Crystal, Space group, Functional, Result
LiBH4·H2O, "P21/c, #14", HSE, computed band gap 7.96 eV
La2RhTl8, P4/mmm, r²SCAN, resistivity times mean free path along worst axis 26.5 ×10⁻¹⁶ Ω m²
Ca2CoNbO6, P21/m, r2SCAN+U shifted to the HSE06 gap, refractive index at long wavelengths 2.24; electronic permittivity 5.02; refractive index at 589 nm 2.37; birefringence at long wavelengths 0.153; birefringence at 589 nm 0.241; Abbe number 11
LiTlCeBr6, P-31c, r2SCAN+rVV10 shifted to the HSE06 gap, refractive index at 589 nm (across c) 2.69; refractive index at 589 nm (along c) 2.48
C10H24ClGaN2O2, "P-1, #2", r2SCAN+rVV10 shifted to the HSE06 gap, onset of direct absorption at 1 per μm 6.58 eV; computed onset above band gap 0.24 eV; onset of direct absorption at 10 per μm 7.00 eV; direct absorption at 589 nm 0.00 per μm; efficiency of an ideal solar cell 0.5 μm thick by direct absorption 0.0 %
SrGa2Sn, "Pnma, #62", r²SCAN, nearest neighbours (Ga–Ga) 2.50 Å; nearest neighbours (Ga–Sn) 2.79 Å; nearest neighbours (Sr–Ga) 3.29 Å
La20Cr8C12Te7, "Fm-3m, #225", r²SCAN, volume 23.9 Å³ per atom
ZnMnScS4, "Imma, #74", r²SCAN, "electrons per atom (filled shells, Zn 3d) 10; band centre from the Fermi level (filled shells, Zn 3d) -7.08 eV; electrons per atom (filled shells, Mn 3d) 5.2; band centre from the Fermi level (filled shells, Mn 3d) -3.55 eV; electrons per atom (filled shells, Sc 3d) 1.6; electrons per atom (filled shells, S 3p) 4.9"
C7H10FO7PS, "P-1, #2", HSE, computed least direct gap 5.43 eV; computed band gap with spin-orbit coupling 5.43 eV
PbMg3Br8, "R-3m, #166", r2SCAN+rVV10, electron mass (in the ab plane) 0.42 m_e; electron mass (along c) 23 m_e
YSn2, Cmmm, r²SCAN, states at Fermi level with spin-orbit coupling 0.37 per eV per atom
Cu4AuZn3, "Pmma, #51", r²SCAN, mean Bader charge (Cu) -0.01 e; mean Bader charge (Au) -0.70 e; mean Bader charge (Zn) 0.25 e
KGd(SO4)2·H2O, "P21/c, #14", r2SCAN shifted to the HSE06 gap, onset of direct absorption at 1 per μm 7.47 eV; computed onset above band gap 0.02 eV; onset of direct absorption at 10 per μm 9.82 eV; direct absorption at 589 nm 0.00 per μm; efficiency of an ideal solar cell 0.5 μm thick by direct absorption 0.0 %
Sr2RhTiO6, "Fm-3m, #225", r²SCAN, highest NQR line (O) 1.51 MHz
K2NaCdCl5, Cmc21, r2SCAN+rVV10, field gradient Vzz (Na) -1.24 ×10²¹ V/m²; field gradient's asymmetry (Na) 0.66; quadrupole coupling size (Na) 3.12 MHz; highest NQR line (Na) 1.67 MHz; field gradient Vzz (Cd) -5.22 ×10²¹ V/m²; field gradient's asymmetry (Cd) 0.85
C28H32N2Si2, "P-1, #2", r2SCAN+rVV10, bulk modulus 11 GPa